Calculated properties

[ωB97M-V//ωB97X-D3(BJ)] gas-phase dissociation SnCl2(SMe2)⁻ (in loosely held pieces) → SnCl(SMe2) + Cl⁻ (remark: not checked against measurements): E_diss at 0 K = 1.57 eV
[ωB97M-V//ωB97X-D3(BJ)] gas-phase dissociation SiF4(PMe3)⁻ (in loosely held pieces) → SiF3(PMe3)⁻ (as loosely held pieces) + F (remark: not checked against measurements; the ion is at best metastable; a dipole-bound anion wouldn't show in this basis): E_diss at 0 K = 4.03 eV
[ωB97M-V//ωB97X-D3(BJ)] gas-phase dissociation Si(nBu)Cl2⁺ → Si(nBu)Cl + Cl⁺ (remark: not checked against measurements): E_diss at 0 K = 9.62 eV
[ωB97M-V//ωB97X-D3(BJ)] the gas-phase dissociation SiPhCl3⁺ → SiCl3 + Ph⁺ (remark: not checked against measurements): E_diss at 0 K = 3.27 eV
[ωB97M-V//ωB97X-D3(BJ)] O⁻ + WOBr dissociation channel of isolated WO2Br⁻ (remark: not checked against measurements): E_diss at 0 K = 8.13 eV
[ωB97M-V//ωB97X-D3(BJ)] gas-phase dissociation CF3CF2CHF2⁻ (much stretched) → CHF2CFCF3⁻ + F, parent molecule: 1,1,1,2,2,3,3-heptafluoropropane (remark: not checked against measurements; the ion is at best metastable): E_diss at 0 K = 2.43 eV
[ωB97M-V//ωB97X-D3(BJ)] removal of one neutral GeH3 fragment from the free Zn(GeH3)Cl⁻ ion to leave ZnCl⁻ (remark: not checked against measurements): E_diss at 0 K = 1.49 eV
[ωB97M-V//ωB97X-D3(BJ)] WO(NH2)⁺ → O⁺ + W(NH2) in the gas phase (remark: not checked against measurements; a ground state's spin is unsure): E_diss at 0 K = 13.27 eV
[ωB97M-V//ωB97X-D3(BJ)] gas-phase dissociation BMe(OH2)⁺ → BMe⁺ + H2O (remark: not checked against measurements): E_diss at 0 K = 2.46 eV
[ωB97M-V//ωB97X-D3(BJ)] gas-phase dissociation InCl3(py)⁻ → InCl2(py) + Cl⁻, py: pyridine (remark: not checked against measurements): E_diss at 0 K = 1.81 eV
[ωB97M-V//ωB97X-D3(BJ)] gas-phase dissociation Co(CO)(NO)(SMe2)⁺ → Co(NO)(SMe2)⁺ + CO (remark: not checked against measurements; far from the other functionals; spin-contaminated; a ground state's spin is unsure): E_diss at 0 K = 0.87 eV
[ωB97M-V//ωB97X-D3(BJ)] gas-phase fragmentation of precursor ion [CHF2Br]⁻ (a loose complex) to product ion [CHFBr]⁻ by neutral loss of F (remark: not checked against measurements): E_diss at 0 K = 4.47 eV
[ωB97M-V//ωB97X-D3(BJ)] gas-phase dissociation ZnMe(CH2tBu)⁺ → Zn(CH2tBu) + CH3⁺ (remark: not checked against measurements): E_diss at 0 K = 4.56 eV
[ωB97M-V//ωB97X-D3(BJ)] gas-phase dissociation Co(CO)2(NO)(NCMe)⁺ → Co(CO)(NO)(NCMe)⁺ + CO, NCMe: acetonitrile (remark: not checked against measurements; far from the other functionals; spin-contaminated): E_diss at 0 K = 0.83 eV
[ωB97M-V//ωB97X-D3(BJ)] removal of one neutral iodine atom from SnBrI3⁺ in vacuum to leave SnBrI2⁺ (remark: not checked against measurements): E_diss at 0 K = 0.79 eV
[ωB97M-V//ωB97X-D3(BJ)] W(CO)2(NO)⁺ → CO⁺ + W(CO)(NO) (gas phase) (remark: not checked against measurements): E_diss at 0 K = 9.27 eV
[ωB97M-V//ωB97X-D3(BJ)] gas-phase dissociation CF3CH=CF2⁺ → CF2CHCF2⁺ + F, parent molecule: 1,1,3,3,3-pentafluoropropene (remark: not checked against measurements): E_diss at 0 K = 1.81 eV
[ωB97M-V//ωB97X-D3(BJ)] gas-phase dissociation InMe(iBu)⁺ → In(iBu)⁺ + CH3 (remark: not checked against measurements): E_diss at 0 K = 2.46 eV
[ωB97M-V//ωB97X-D3(BJ)] H⁻ + HfH dissociation channel of isolated HfH2⁻ (remark: not checked against measurements): E_diss at 0 K = 2.66 eV
[ωB97M-V//ωB97X-D3(BJ)] the gas-phase dissociation ZrCl3(OSiMe3)⁺ → ZrCl2(OSiMe3) + Cl⁺ (remark: not checked against measurements): E_diss at 0 K = 8.39 eV
[ωB97M-V//ωB97X-D3(BJ)] the gas-phase dissociation InEt2(hmds)⁺ → InEt2⁺ + hmds, hmds: bis(trimethylsilyl)amido (remark: not checked against measurements): E_diss at 0 K = 1.97 eV
[ωB97M-V//ωB97X-D3(BJ)] gas-phase dissociation B(O)Me⁺ → BO⁺ + CH3 (remark: not checked against measurements): E_diss at 0 K = 6.00 eV
[ωB97M-V//ωB97X-D3(BJ)] gas-phase dissociation Si(OEt)3⁻ → Si(OEt)2 + OEt⁻ (remark: not checked against measurements): E_diss at 0 K = 2.64 eV
[ωB97M-V//ωB97X-D3(BJ)] gas-phase dissociation InCl(OtBu)⁺ → InCl + OtBu⁺ (rearranged) (remark: not checked against measurements; the ion is at best metastable): E_diss at 0 K = -0.41 eV